Computed values

4H-SnSe2
functional: r2SCAN
r2SCAN electron-phonon coupling constant λ at a doping of 0.1 electrons per atom: 0.71
α²F-weighted log-average phonon energy from r2SCAN with 0.1 excess electrons per atom: 12.1 meV
r2SCAN superconducting transition temperature from anisotropic theory with 0.1 added electrons per atom: 4.8 K
r2SCAN superconducting transition temperature at a doping of 0.1 electrons per atom: 4.8 K

Pr2(CN2)3 (C2/m)
functional: r2SCAN
r2SCAN electron-phonon coupling constant λ at a doping of 0.1 electrons per atom: 0.81
α²F-weighted log-average phonon energy from r2SCAN with 0.1 excess electrons per atom: 13.1 meV
r2SCAN superconducting transition temperature from anisotropic theory with 0.1 added electrons per atom: 7.1 K
r2SCAN superconducting transition temperature at a doping of 0.1 electrons per atom: 6.6 K